DFT results

We ran r2SCAN on ZnFrAs (space group P6̄m2, #187) and found that its isotropic shear modulus μ (Hill approximation) is 21.50 GPa, its Hill Young's modulus E_H is 53.00 GPa, its C11 is 83.94 GPa, its C12 is 25.10 GPa, its C13 is 8.33 GPa and its C33 is 56.32 GPa.

We ran MACE-MPA-0 (machine-learned potential) on TiNi2Ge2 (space group I4/mmm) and found that its isotropic shear modulus μ (Hill approximation) is 58.03 GPa, its Hill Young's modulus E_H is 156.2 GPa, its C11 is 207.3 GPa, its C12 is 153.3 GPa, its C13 is 133.2 GPa and its C33 is 273.7 GPa.

We ran PET-OMAD-S (machine-learned potential) on Ti6TeS (space group Amm2) (1 + 1 superlattice) and found that its isotropic shear modulus μ (Hill approximation) is 39.59 GPa, its Hill Young's modulus E_H is 107.6 GPa, its highest Γ-point phonon frequency of the simulation cell is 363.9 cm⁻¹, its Poisson's ratio (Hill) is 0.359, its polycrystalline longitudinal elastic wave velocity v_l is 5.629 km s⁻¹ and its speed of sound (shear waves, polycrystal) is 2.642 km s⁻¹.

When In₆AuAgLa₂ (space group P4mm, #99) (1 + 1 superlattice) is calculated with PET-OMAD-S (machine-learned potential), the isotropic shear modulus μ (Hill approximation) is 17.84 GPa, the Hill Young's modulus E_H is 48.89 GPa, the Poisson's ratio (Hill) is 0.370, the polycrystalline longitudinal elastic wave velocity v_l is 3.198 km s⁻¹, the speed of sound (shear waves, polycrystal) is 1.452 km s⁻¹ and the Θ_D (elastic) is 166.8 K.

When copper(III) oxide (space group Fdd2, #43) is calculated with MACE-MPA-0+D3(BJ) (machine-learned potential), the isotropic shear modulus μ (Hill approximation) is 43.60 GPa, the Hill Young's modulus E_H is 115.5 GPa, the highest Γ-point phonon frequency of the simulation cell is 544.9 cm⁻¹, the Poisson's ratio (Hill) is 0.324, the polycrystalline longitudinal elastic wave velocity v_l is 5.419 km s⁻¹ and the speed of sound (shear waves, polycrystal) is 2.765 km s⁻¹.

When BiSeI (space group P63mc) is calculated with PET-OMat-S+D3(BJ) (machine-learned potential), the isotropic shear modulus μ (Hill approximation) is 12.17 GPa, the Hill Young's modulus E_H is 30.80 GPa, the C11 is 49.95 GPa, the C12 is 19.85 GPa, the C13 is 10.45 GPa and the C33 is 27.42 GPa.

We ran PET-OMat-S (machine-learned potential) on Cd₃Mg₃Se₂Te₄ (space group Cm, #8) and found that its isotropic shear modulus μ (Hill approximation) is 14.01 GPa, its Hill Young's modulus E_H is 37.35 GPa, its highest Γ-point phonon frequency of the simulation cell is 270.4 cm⁻¹, its Poisson's ratio (Hill) is 0.333, its polycrystalline longitudinal elastic wave velocity v_l is 3.508 km s⁻¹ and its speed of sound (shear waves, polycrystal) is 1.754 km s⁻¹.

When W₃Mo₃Ta₂ (space group Pmmn, #59) (2 + 2 superlattice) is calculated with PET-OMAD-S (machine-learned potential), the isotropic shear modulus μ (Hill approximation) is 94.74 GPa, the Hill Young's modulus E_H is 252.8 GPa, the Poisson's ratio (Hill) is 0.334, the polycrystalline longitudinal elastic wave velocity v_l is 4.938 km s⁻¹, the speed of sound (shear waves, polycrystal) is 2.464 km s⁻¹ and the Θ_D (elastic) is 326.8 K.

We ran SevenNet-0 (machine-learned potential) on PtNiMo₂ (space group P2/m, #10) (2 + 2 superlattice) and found that its isotropic shear modulus μ (Hill approximation) is 39.01 GPa, its Hill Young's modulus E_H is 111.0 GPa, its Poisson's ratio (Hill) is 0.422, its polycrystalline longitudinal elastic wave velocity v_l is 4.749 km s⁻¹, its speed of sound (shear waves, polycrystal) is 1.740 km s⁻¹ and its Θ_D (elastic) is 242.0 K.

When ZnCo₂Mn₂Hf (space group P4̄m2, #115) (2 + 2 superlattice) is calculated with SevenNet-l3i5 (machine-learned potential), the isotropic shear modulus μ (Hill approximation) is 44.23 GPa, the Hill Young's modulus E_H is 119.7 GPa, the Poisson's ratio (Hill) is 0.353, the polycrystalline longitudinal elastic wave velocity v_l is 4.380 km s⁻¹, the speed of sound (shear waves, polycrystal) is 2.087 km s⁻¹ and the Θ_D (elastic) is 298.4 K.

When Fe2CoNi2Ir7 (space group Cmm2) (2 + 2 superlattice) is calculated with MACE-MPA-0 (machine-learned potential), the isotropic shear modulus μ (Hill approximation) is 139.8 GPa, the Hill Young's modulus E_H is 360.9 GPa, the Poisson's ratio (Hill) is 0.290, the polycrystalline longitudinal elastic wave velocity v_l is 5.286 km s⁻¹, the speed of sound (shear waves, polycrystal) is 2.873 km s⁻¹ and the Θ_D (elastic) is 402.3 K.

When Pt₃Ta (space group P6̄m2, #187) is calculated with MACE-MPA-0 (machine-learned potential), the isotropic shear modulus μ (Hill approximation) is 48.05 GPa, the Hill Young's modulus E_H is 134.6 GPa, the C11 is 306.3 GPa, the C12 is 207.4 GPa, the C13 is 163.3 GPa and the C33 is 358.7 GPa.

We ran MACE-MPA-0 (machine-learned potential) on Hg₂ZnTeSe₂ (space group Cmc2₁, #36) and found that its isotropic shear modulus μ (Hill approximation) is 14.93 GPa, its Hill Young's modulus E_H is 40.01 GPa, its highest Γ-point phonon frequency of the simulation cell is 184.3 cm⁻¹, its Poisson's ratio (Hill) is 0.340, its polycrystalline longitudinal elastic wave velocity v_l is 2.989 km s⁻¹ and its speed of sound (shear waves, polycrystal) is 1.473 km s⁻¹.

We ran PET-OMAD-S (machine-learned potential) on InBiAsP (space group P3m1, #156) (3 + 3 superlattice) and found that its isotropic shear modulus μ (Hill approximation) is 23.56 GPa, its Hill Young's modulus E_H is 63.46 GPa, its Poisson's ratio (Hill) is 0.347, its polycrystalline longitudinal elastic wave velocity v_l is 3.635 km s⁻¹, its speed of sound (shear waves, polycrystal) is 1.759 km s⁻¹ and its Θ_D (elastic) is 205.7 K.

When GaAlFe₆ (space group Pmmn, #59) (2 + 2 superlattice) is calculated with PET-OMat-S (machine-learned potential), the isotropic shear modulus μ (Hill approximation) is 43.01 GPa, the Hill Young's modulus E_H is 115.0 GPa, the Poisson's ratio (Hill) is 0.338, the polycrystalline longitudinal elastic wave velocity v_l is 4.807 km s⁻¹, the speed of sound (shear waves, polycrystal) is 2.381 km s⁻¹ and the Θ_D (elastic) is 349.4 K.

When Fe4Al3Si (space group P4/mmm) is calculated with MACE-MPA-0 (machine-learned potential), the isotropic shear modulus μ (Hill approximation) is 108.6 GPa, the Hill Young's modulus E_H is 269.4 GPa, the C11 is 295.3 GPa, the C12 is 123.5 GPa, the C13 is 127.6 GPa and the C33 is 221.4 GPa.

We ran MACE-MPA-0 (machine-learned potential) on YScTi4Co2 (space group P-1) (2 + 2 superlattice) and found that its isotropic shear modulus μ (Hill approximation) is 30.79 GPa, its Hill Young's modulus E_H is 82.28 GPa, its Poisson's ratio (Hill) is 0.336, its polycrystalline longitudinal elastic wave velocity v_l is 4.885 km s⁻¹, its speed of sound (shear waves, polycrystal) is 2.427 km s⁻¹ and its Θ_D (elastic) is 311.7 K.

When Bi₄CuFe₃Te₄ (space group Pm, #6) is calculated with SevenNet-0 (machine-learned potential) (remark: not the ground state; doubtful: it relaxed to a cell whose proportions differ from the given one's by over 8%), the isotropic shear modulus μ (Hill approximation) is 5.20 GPa, the Hill Young's modulus E_H is 14.57 GPa, the highest Γ-point phonon frequency of the simulation cell is 238.0 cm⁻¹, the Poisson's ratio (Hill) is 0.400, the polycrystalline longitudinal elastic wave velocity v_l is 2.140 km s⁻¹ and the speed of sound (shear waves, polycrystal) is 0.874 km s⁻¹.

We ran SevenNet-0 (machine-learned potential) on Ag2SnAs2 (space group P-3m1) and found that its isotropic shear modulus μ (Hill approximation) is 16.66 GPa, its Hill Young's modulus E_H is 45.56 GPa, its C11 is 72.65 GPa, its C12 is 47.92 GPa, its C13 is 49.02 GPa and its C33 is 78.16 GPa.

When NiGaV₆ (space group P4̄m2, #115) (2 + 2 superlattice) is calculated with PET-OMat-S (machine-learned potential), the isotropic shear modulus μ (Hill approximation) is 69.25 GPa, the Hill Young's modulus E_H is 183.0 GPa, the Poisson's ratio (Hill) is 0.321, the polycrystalline longitudinal elastic wave velocity v_l is 6.202 km s⁻¹, the speed of sound (shear waves, polycrystal) is 3.184 km s⁻¹ and the Θ_D (elastic) is 449.4 K.

When ReMnNd₂Ge₂ (space group P4̄m2, #115) (1 + 1 superlattice) is calculated with PET-OMat-S (machine-learned potential), the isotropic shear modulus μ (Hill approximation) is 36.45 GPa, the Hill Young's modulus E_H is 95.82 GPa, the highest Γ-point phonon frequency of the simulation cell is 229.8 cm⁻¹, the Poisson's ratio (Hill) is 0.314, the polycrystalline longitudinal elastic wave velocity v_l is 3.910 km s⁻¹ and the speed of sound (shear waves, polycrystal) is 2.034 km s⁻¹.

When Nb₂KRbO₆ (space group Amm2, #38) (1 + 1 superlattice) is calculated with SevenNet-l3i5 (machine-learned potential), the isotropic shear modulus μ (Hill approximation) is 46.07 GPa, the Hill Young's modulus E_H is 118.7 GPa, the Poisson's ratio (Hill) is 0.288, the polycrystalline longitudinal elastic wave velocity v_l is 5.680 km s⁻¹, the speed of sound (shear waves, polycrystal) is 3.098 km s⁻¹ and the Θ_D (elastic) is 426.2 K.

When Rb2Zn2AsP (space group P-3m1) (2 + 2 superlattice) is calculated with PET-MAD-S 1.6+D3(BJ) (machine-learned potential), the isotropic shear modulus μ (Hill approximation) is 28.09 GPa, the Hill Young's modulus E_H is 67.94 GPa, the Poisson's ratio (Hill) is 0.209, the polycrystalline longitudinal elastic wave velocity v_l is 4.234 km s⁻¹, the speed of sound (shear waves, polycrystal) is 2.567 km s⁻¹ and the Θ_D (elastic) is 283.4 K.

When Sc3InSe3S3 (space group R3) (1 + 1 superlattice) is calculated with PET-OMat-S (machine-learned potential), the isotropic shear modulus μ (Hill approximation) is 26.91 GPa, the Hill Young's modulus E_H is 71.44 GPa, the C11 is 102.8 GPa, the C12 is 53.95 GPa, the C13 is 50.35 GPa and the C33 is 105.3 GPa.